Computed values

With r2SCAN+rVV10, we obtain for TiSiN₂F (#160) a ρ of 3.79 g cm⁻³, a decomposition energy (negative if stable) of 235 meV atom⁻¹, a cohesion energy of 5.95 eV atom⁻¹ and a density of states at the Fermi energy of 0.26 per eV per atom.
Calculations on Li₂CdGe₃ (#122) with r²SCAN yield a ρ of 4.99 g cm⁻³, a decomposition energy (negative if stable) of 18 meV atom⁻¹, a cohesion energy of 2.85 eV atom⁻¹ and a density of states at the Fermi energy of 0.01 per eV per atom.
With r²SCAN, we obtain for MgMo₃SeS₃ (#2) a ρ of 5.39 g cm⁻³, a decomposition energy (negative if stable) of -18 meV atom⁻¹ and a cohesion energy of 4.70 eV atom⁻¹.
Calculations on Sb₂As₂Se₅I₂ (#5) with r2SCAN+rVV10 yield a ρ of 5.10 g cm⁻³, a decomposition energy (negative if stable) of 52 meV atom⁻¹ and a cohesion energy of 2.77 eV atom⁻¹.
With r²SCAN, we obtain for ZrTi₂O₃ (#189) a ρ of 5.92 g cm⁻³, a cohesion energy of 6.72 eV atom⁻¹ and a density of states at the Fermi energy of 0.071 per eV per atom.
With r2SCAN+rVV10, we obtain for ThBeGe (#194) a ρ of 8.95 g cm⁻³, a decomposition energy (negative if stable) of -98 meV atom⁻¹, a cohesion energy of 5.49 eV atom⁻¹ and a density of states at the Fermi energy of 0.18 per eV per atom.
With r2SCAN+rVV10, we obtain for RbIn₄ (#139) a ρ of 5.99 g cm⁻³, a decomposition energy (negative if stable) of -40 meV atom⁻¹, a cohesion energy of 2.52 eV atom⁻¹ and a density of states at the Fermi energy of 0.26 per eV per atom.
Calculations on Cs3Bi (Fm-3m) with r2SCAN+rVV10 yield a ρ of 5.15 g cm⁻³, a decomposition energy (negative if stable) of -108 meV atom⁻¹ and a cohesion energy of 1.76 eV atom⁻¹. When Cs3Bi (Fm-3m) is measured, the density is 4.92 g/cm³ (β).
Calculations on Sr2LuBiO6 (P21/c) with r²SCAN yield a ρ of 7.50 g cm⁻³, a decomposition energy (negative if stable) of -55 meV atom⁻¹ and a cohesion energy of 5.40 eV atom⁻¹.
With r²SCAN, we obtain for SrAu2Si2 (P4/nmm) a ρ of 8.95 g cm⁻³, a decomposition energy (negative if stable) of 36 meV atom⁻¹, a cohesion energy of 4.09 eV atom⁻¹ and a density of states at the Fermi energy of 0.37 per eV per atom.
With r²SCAN, we obtain for KSr₃BiO₆ (#15) a ρ of 5.57 g cm⁻³, a decomposition energy (negative if stable) of 20 meV atom⁻¹ and a cohesion energy of 4.58 eV atom⁻¹.
With optB86b-vdW, we obtain for Na₂AuP (#63) a ρ of 5.31 g cm⁻³ and a decomposition energy (negative if stable) of -81 meV atom⁻¹.